Calculated properties

trigonal Y3AsS2 (space group P-3m1) by LDA -> density of states within about 0.2 eV of the Fermi energy 0.387 states/eV per atom
CaF2 (space group Fm-3m) by M06 -> theoretical max. energy gap near E_F 9.245 eV, theoretical gap between the highest occupied and lowest unoccupied levels 9.245 eV; vs experimental value: band gap = 12.0 eV (approximate value)